We ran RPBE//rev-vdW-DF2 on F atom transfer from adsorbed SiHF to the Si-terminated CoSi2(111) surface, leaving SiH* (remark: not checked against measurements) and found that its ΔE_rxn (species adsorbed separately) is 0.07 eV.